Computed values

Calculations on Cl on Si's site in diamond cubic Si [Fd-3m] (charge 0, spin 1/2, about C1 symmetry, nucleus: Cl with 1 Si at 2.15 Å, part of the defect, 3.02 Å from the atom with the most spin) with r²SCAN on HSE06 geometries (remark: may be spin-contaminated; the isotropic part lacks core polarization; in a test radical the isotropic part was over 25% off the all-electron value) yield an a_iso(³⁵Cl) of 25.2 MHz and a ³⁵Cl dipolar hyperfine constant T (A∥ = a_iso + 2T) of 5.52 MHz.

Calculations on a boron–chlorine defect pair (B_{Si}–Cl_{C}) in 4H-SiC (4H polytype, charge +1, spin 1/2, on the hexagonal site of C and the quasi-cubic site of Si, about C1 symmetry, nucleus: Cl with 3 Si at 2.20 to 2.48 Å and 1 B at 2.36 Å, part of the defect, 2.48 Å from the atom with the most spin) with r²SCAN on HSE06 geometries (remark: the isotropic part lacks core polarization; in a test radical the isotropic part was over 25% off the all-electron value) yield an a_iso(³⁵Cl) of 57.0 MHz and a ³⁵Cl dipolar hyperfine constant T (A∥ = a_iso + 2T) of 1.59 MHz.